Calculated properties

Within rev-vdW-DF2, the saddle-point geometry for F migrating into the stepped Mo(321) surface (10.8 F nm⁻² adsorbed layer with 6 atoms per cell, most weakly bound atom, between its lowest-energy site at depth 0 to 2.15 Å and that at depth 2.15 to 4.3 Å, other atoms of the layer left on the surface) is found to have a smaller of the two fluorine normal-mode frequencies transverse to the reaction path with the host immobilized of 325 cm^-1 and a F vibrational frequency (higher of two transverse modes, frozen lattice) of 675 cm^-1. Within rev-vdW-DF2, Ni/Si-terminated NiSi(111) with F at the transition state for inward diffusion (axes b < a < c, the most weakly bound atom of an adsorbed layer of 10.4 F atoms/nm² (8 per cell), with the others left on the surface, between its most stable site on the surface and that up to 2.15 Å deep) (remark: the saddle leads to a state with another adatom moved) is found to have a F vibrational frequency (higher of two transverse modes, frozen lattice) of 354 cm^-1. Within DFT-r2SCAN, an excess fluorine atom in a-W64B20N16 (in one cell, at the highest saddle of the easiest endless path, with nearby atoms B 1.95, W 2.01, W 2.10 Å away) (remark: a learned potential made the glass; no mode is imaginary here, as the unstable one also moves the host) is found to have a fluorine vibrational wavenumber in the fixed host (lowest of three modes) of 225 cm^-1, a middle of the three F normal-mode frequencies in a rigid host of 294 cm^-1 and a highest of the three F vibrational frequencies with host atoms fixed of 570 cm^-1.